Simulation summary

At the PBEsol+D3 level, a 2D slab of BiSbTe₃ shows a calculated band gap of 0.85 eV.
According to DFT-PBE, InSc₃YN₅ [No. 107] has a calculated band gap of 0.18 eV.
At the GW (G₀W₀@PBE) level, TiHfO₄ [No. 216] shows a calculated band gap of 6.26 eV. Experiment gives TiHfO4 (orthorhombic, Pbcn) an optical gap of 3.42 eV (film, annealed, indirect allowed transition, XPS Hf:Ti 0.38:0.62, optical absorption).
At the HSE03 level, Al₂NP [No. 160] ((0001) biaxial strain, ε = -2%) shows a calculated band gap of 0.00 eV.
According to DFT-PBEsol, Pb2HfTiO6 [P4/mmm] has a calculated band gap of 1.62 eV.
According to DFT-PBEsol, MoHfN₂ [No. 58] (+1% uniaxial deformation along [010], cell otherwise fixed) has a calculated band gap of 0.00 eV.
According to PBE+D3(BJ), Ca2Mg4AsBi3 [Cm] (+2.4% uniaxial strain along [001]) has a calculated band gap of 0.34 eV.
According to DFT-PBEsol, a 2D slab of ReMoS₄ (ε_biax = +1.6% in plane) has a calculated band gap of 0.00 eV.